First-principles data

## SrMgAg (space group Pnma), (001) surface, 8.8 Å film
PBEsol results
surface energy: 0.70 J/m²

## RbSr2TaO5 (space group Immm), (010) surface, 9.4 Å film
r²SCAN results
surface energy: 1.15 J/m²